Calculated properties

With r²SCAN+rVV10, we obtain for fluorinated rutile GeO2(110), with 5.6 terminal F and 5.6 bridging F per nm², after adsorbing 3.7 HF per nm² (1.07 nm² cell) (remark: a rebuilt layer, which a real surface needn't reach; from a provisional projection; sensitive to the slab's thickness) a mean F-Ge ICOHP (added F bonded to 1 Ge) of -8.13 eV and a mean F-Ge bond order ICOBI (added F bonded to 1 Ge) of 0.73. Calculations on the aqueous [Zr(C4H2O4)(OH)2(H2O)2] complex (distorted octahedral, singlet, ligand bound by 2 carboxyl O; ligand, in any protonation state: maleate) with ωB97M-V/SMD//B3LYP-D4 with no outer waters yield a lowest Wiberg bond order from Zr to the ligand's carboxyl O of 0.47, a highest Wiberg bond order from Zr to the ligand's carboxyl O of 0.61, a lowest Wiberg bond order from Zr to hydroxide of 0.94, a highest Wiberg bond order from Zr to hydroxide of 0.95, a lowest Wiberg bond order from Zr to water of 0.28 and a highest Wiberg bond order from Zr to water of 0.33. With HSE06 ΔSCF on r²SCAN geometries, we obtain for the (Zn_Cu–V_O) defect complex in cuprite (Cu2O) (charge +1, atom: O with 3 Cu at 1.86 to 1.87 Å and 1 Zn at 1.93 Å, 1.9 Å from the defect) (remark: such values missed their lab check) a core-level O 1s binding-energy shift (relative to the perfect crystal) of 0.55 eV. Calculations on Sc on Al's site in CuAl2 (I4/mcm) with DFT-r2SCAN yield a magnetic moment of Sc of 0 μB, a shortest Sc-Cu distance of 2.74 Å and a shortest Sc-Al distance of 2.87 Å. With r²SCAN+rVV10, we obtain for the band of the antisymmetric deformation of CH3 bonded to C (mixed with the antisymmetric deformation of CH3 bonded to N; 3 modes per cell) at the reacting site before the step N-Hf(NH2)(NEtMe)2* + NH3 → N-Hf(NH2)2(NEtMe)* + HNEtMe (earlier: Hf(NEtMe)4 binds at N-H and loses NEtMe as HNEtMe, then NH3 replaces the grafted group's NEtMe with NH2, releasing HNEtMe) on β-Si3N4(0001) with 6.0 NH2/nm² and 6.0 NH/nm² (1.5 nm² cell) a share of the named motion in the band of 68 %. Calculations on an O atom (bonded to 1 In and 3 Zn at 1.97 to 2.15 Å) in amorphous In-Zn oxide (In:Zn = 1:2) (defect-free, quenched sample 5) with LAK on r²SCAN geometries (remark: such values missed their lab check; a learned potential made the glass) yield a quadrupole coupling C_Q of ¹⁷O of 1.94 MHz. Calculations on gaseous SiPh (name: phenylsilicon) with binary-encounter-Bethe (BEB) theory on G0W0 levels//ωB97X-D3(BJ) (remark: not checked against measurements) yield a total electron-impact ionization cross section at 50 eV of 17.6 Å², a total electron-impact ionization cross section at 70 eV of 18.0 Å², a total electron-impact ionization cross section at 100 eV of 17.1 Å², a total electron-impact ionization cross section at 200 eV of 13.1 Å², a total electron-impact ionization cross section at 500 eV of 7.48 Å² and a total electron-impact ionization cross section at 1000 eV of 4.49 Å². With PBE0-D3(BJ)//ωB97X-D3(BJ), we obtain for the reactant complex of the gas-phase ligand exchange Ni(CH2CHCH2)Cp + Al(C2H5)3 → Ni(C2H5)Cp + Al(CH2CHCH2)(C2H5)2 (singlet) (remark: not checked against measurements) an enthalpy at 298 K relative to the separated reactants of -33.6 kJ/mol. Calculations on Sb diffusion via vacancies in cubic AlRh (Pm-3m) (starting from Sb on Rh's site and a vacancy of Rh, whose lowest pair has Sb moved to Al's site) with optB86b-vdW on r²SCAN geometries (remark: not checked against measurements; may not be converged with the cell's size; the host rearranges differently round the pair and the lone vacancy) yield a solute-vacancy binding energy (positive if they attract) of 0.18 eV. Calculations on the reaction Ga-O + HCl → Ga-Cl + H-O of one molecule with one Ga-O bond in amorphous InGaZnO4 network (at one 1.91 Å bond picked for a low transition state and for a low product, with the attacked Ga bonded to 5 O, and the leaving O to 3 Ga at angles of 125° and 131° to the bond) with PBE0-D3(BJ) on r²SCAN+rVV10 geometries (remark: the same calculation in r2SCAN+rVV10 missed its lab check on reaction energies; a learned potential made the glass; other bonds change too; the search is unsure in glasses with a metal; the molecule falls apart with no barrier; includes a lasting rearrangement of the glass) yield a reaction energy (from the free gas and the empty glass, negative if favourable) of -0.65 eV. Calculations on an O atom (in C11H10Co2O5; bonded to C, and to Ti of the surface; O-C 1.19 Å, O-surface Ti 2.28 Å; one of 3 alike) of the adsorbed product of the step CCTBA → CO* + C11H10Co2O5* (CCTBA dissociates at its Co-C bond) on bare TiN(100) (coverage 0.86 per nm²) with r²SCAN on r²SCAN+rVV10 geometries (remark: the product may have lower forms) yield a Bader charge of O (ground state) of -1.26 e, a Bader charge of O (with the core hole, counting its charge) of -0.78 e, an adsorbate's gain of Bader electrons with the core hole (which overstates the charge transfer) of 0.59 and a range of the initial-state O 1s shifts over the like atoms (highest less lowest) of 0.23 eV. With r²SCAN+rVV10, we obtain for one Pd atom on free-standing single-layer trigonal-prismatic (1H) MoS2 with one top-face S vacancy, at 6% biaxial tensile strain (at the transition state for passing through) a deformation energy of the sheet of 1.98 eV. Calculations on the surface reaction SiF2N(CH3)2_ads → SiFN(CH3)2_ads + F_ads on NiSi(010) terminated by both Ni and Si atoms (axis convention b < a < c) with r²SCAN+rVV10//rev-vdW-DF2 (remark: not checked against measurements) yield a reaction energy (each species adsorbed separately) of -0.55 eV. With HSE06 on r²SCAN geometries, we obtain for an O atom (bonded to 3 Ga; 2.50 Å from the defect) at interstitial H (charge -1; as H on metal; nearest metals Zn at 1.6 Å, Ga at 2.1 Å, Ga at 2.4 Å, Zn at 3.0 Å and Zn at 3.1 Å) in non-crystalline Ga-Zn oxide of metal composition Ga:Zn = 1:1 (remark: such values missed their lab check; a learned potential made the glass; usually not the lowest form at this charge) a quadrupole coupling C_Q of ¹⁷O of 6.18 MHz. Calculations on the reaction Co(iPr-dad)2* → Co(CH3CH(CH3)NCHCNCH(CH3)CH3)(iPr-dad)* + H* on Si-terminated CoSi2(111) precovered with 0.7 iPr-dad per nm² (1.49 nm² cell, iPr-dad: 1,4-diisopropyl-1,4-diazabutadiene) with rev-vdW-DF2 yield a C-H distance in the transition state (breaking bond) of 1.43 Å, a magnitude of the transition state's imaginary frequency (rigid slab) of 906 cm-1, a net Bader charge on the adsorbate in the transition state of -0.41 e and a zero-point correction to the forward barrier of -0.12 eV. With rev-vdW-DF2, we obtain for an ordered monolayer of the thiol C12H23F3S (R-SH → RS* + ½ H2, R = 12,12,12-trifluorododecyl) on unmodified silver (111) (4.63 molecules per nm², 1 per cell) (remark: not checked against measurements) a work function of the uncoated surface of 4.77 eV.